Simulation summary

With CCSD(T)//ωB97X-D3(BJ), we obtain for the ionizing electron–WO2(OH)2 collision producing WO2(OH) + OH⁺ + 2e in the gas phase (remark: not checked against measurements) a minimum energy thermochemically required for the reaction at 0 K of 18.01 eV.